Mo2Ti3C3N2 (space group R-3m, No. 166) by r²SCAN → formation energy per atom -0.95 eV/atom
gallium suboxide (space group P-3m1, No. 164) by r²SCAN → formation energy per atom -0.64 eV/atom [observed: Ga2O (phase not stated): formation enthalpy = -85 kcal/mol (298 K)]
GaBN2 (space group P21, No. 4) by r²SCAN → formation energy per atom -0.76 eV/atom
ordered GaTe0.5Se0.5 (space group Cm, No. 8) by r2SCAN+rVV10 → formation energy per atom -0.53 eV/atom
BiSb2Te4 (space group R-3m, No. 166) by vdW-DF3-opt2 → formation energy per atom -0.09 eV/atom
SbBSeS3 (space group Pbca, No. 61) by r2SCAN+rVV10 → formation energy per atom -0.32 eV/atom
PtZnAg2S4 (space group P1, No. 1) by r2SCAN+rVV10 → formation energy per atom -0.31 eV/atom
Cd5TiK (space group P1, No. 1) by r²SCAN → formation energy per atom -0.06 eV/atom
RuMn3Si (space group P212121, No. 19) by r²SCAN → formation energy per atom -0.36 eV/atom
MgSmBa2N3 (space group Cm, No. 8) by r²SCAN → formation energy per atom -0.92 eV/atom
(C2H5ON)(As4O6) (space group C2, No. 5) by HSE06+D3 → formation energy per atom -0.83 eV/atom
Mg2Ge3O8 (space group C2/m, No. 12) by r²SCAN → formation energy per atom -2.19 eV/atom